First-principles data

Pt12Fe3Mn (space group P4/mmm, #123) by r²SCAN => cell volume per atom 14.7 A^3/atom
FeBaC (space group P4/nmm, #129) by r2SCAN+rVV10 => calculated bandgap energy 0.00 eV
SrLi2SiTe4 (space group I-42m, #121) by r2SCAN+rVV10 shifted to the HSE06 gap => ordinary refractive index at 589 nm 2.81, c-axis refractive index at 589 nm 2.71
Mn6CN (space group R-3) by r²SCAN => EFG Vzz (Mn) -6.89 ×10²¹ V/m², asymmetry parameter of the electric field gradient at Mn 0.42, absolute value of the nuclear quadrupole coupling constant of manganese 54.9 MHz, highest nuclear quadrupole resonance frequency of manganese 15.9 MHz, EFG Vzz (C) -0.42 ×10²¹ V/m², asymmetry parameter of the electric field gradient at C 0.90
VF2 (space group P42/mnm, #136) by r2SCAN+U => bulk modulus B0 106 GPa
Cu2PdSc8 (space group C2/m, #12) by r²SCAN => average atomic basin volume of scandium from Bader analysis 14.8 Å^3, average atomic basin volume of palladium from Bader analysis 40.3 Å^3, average atomic basin volume of copper from Bader analysis 34.0 Å^3
SnNiSb (space group Pmn21, #31) by r²SCAN => average atomic basin volume of nickel from Bader analysis 14.8 Å^3, average atomic basin volume of tin from Bader analysis 22.8 Å^3, average atomic basin volume of antimony from Bader analysis 24.9 Å^3
V2TiSi6 (space group C222, #21) by r²SCAN => minimum Si–Si interatomic distance 2.47 Å, V–Si nearest-neighbor distance 2.49 Å, Ti–Si nearest-neighbor distance 2.54 Å
SnTi4C2Sb (space group P-6m2, #187) by r²SCAN => ρλ along the worst axis 34.3 ×10⁻¹⁶ Ω m²
BaSnGe (space group P63/mmc) by r²SCAN => solar absorptance of an opaque sample 53 %, visible light transmittance of a 10 nm film 23 %, width of the energy range where the principal components of Re ε differ in sign 0.00 eV, mean interband ε″ (800–2500 nm) 14
NbTiYO6 (space group P-31c, #163) by HSE => calculated min. direct gap 4.95 eV, calculated fundamental gap including spin–orbit effects 4.93 eV
Sc4AsPSe2 (space group P2/m, #10) by r²SCAN => bare intraband plasma frequency ħω_p 4.27 eV, minimum unscreened plasma energy over polarizations 3.59 eV, ħω of the lowest plasmon 1.46 eV, width of the transparent window on the high-energy side of the plasmon 0.00 eV, solar absorptance of an opaque sample 60 %, visible light transmittance of a 10 nm film 53 %
Eu2Cs3I2Br5 (space group I4/mmm, #139) by r2SCAN+rVV10 => enthalpy of formation -2.10 eV atom⁻¹
Ru2CuO6 (space group P321, #150) by r²SCAN => enthalpy of formation -0.98 eV atom⁻¹
In3Cu8Y (space group R3m, #160) by r²SCAN => 5p orbital population per In atom (occupied states) 2.6, normalized first moment of the occupied In 5p projected density of states about EF -3.53 eV
ScInP2O8 (space group I-4m2, #119) by r²SCAN => elastic stiffness constant C11 279 GPa, elastic stiffness constant C12 44.6 GPa, elastic stiffness constant C13 128 GPa, elastic stiffness constant C33 416 GPa, elastic stiffness constant C44 87.6 GPa, elastic stiffness constant C66 31.2 GPa
Au7Pt3 (space group C2/m, #12) by r²SCAN => Fermi-level DOS including spin-orbit effects 0.42 per eV per atom
MgCoRh2 (space group P4/mmm) by r²SCAN => bare intraband plasma frequency ħω_p 4.82 eV, minimum unscreened plasma energy over polarizations 4.08 eV, plasmonic figure of merit −ε′/ε″ at 633 nm 0.22, solar absorptance of an opaque sample 36 %, visible light transmittance of a 10 nm film 16 %, width of the energy range where the principal components of Re ε differ in sign 0.00 eV
Mg4RhAg3 (space group P4/mmm) by r²SCAN => orbital-resolved DOS at EF for Rh 4d (eV⁻¹ per Rh atom) 0.31, orbital-resolved DOS at EF for Ag 4d (eV⁻¹ per Ag atom) 0.025
AlGaZn2Zr2 (space group P-6m2, #187) by r²SCAN => orbital-resolved DOS at EF for Zr 4d (eV⁻¹ per Zr atom) 0.79, orbital-resolved DOS at EF for Zn 3d (eV⁻¹ per Zn atom) 0.016, orbital-resolved DOS at EF for Ga 4s (eV⁻¹ per Ga atom) 0.006, orbital-resolved DOS at EF for Ga 4p (eV⁻¹ per Ga atom) 0.11, orbital-resolved DOS at EF for Al 3p (eV⁻¹ per Al atom) 0.14
MgCu2Zn3 (space group P63/mmc) by r²SCAN => interband imaginary permittivity ε″ at 0.5 eV 27, interband imaginary permittivity ε″ at 0.75 eV 29, interband imaginary permittivity ε″ at 1 eV 49, interband imaginary permittivity ε″ at 1.25 eV 47, interband imaginary permittivity ε″ at 1.5 eV 29, interband imaginary permittivity ε″ at 2 eV 18
PdNi2Te3 (space group P21/m, #11) by r2SCAN+rVV10 => width of the energy range where the principal components of Re ε differ in sign 0.00 eV, mean interband ε″ (800–2500 nm) 39
CuAc4LiO8 (space group Cmmm, #65) by r²SCAN => cell volume per atom 15.9 A^3/atom
CuKCsCl4 (space group P21/m, #11) by r2SCAN+U+rVV10 => Curie-Weiss temperature θCW -2.5 K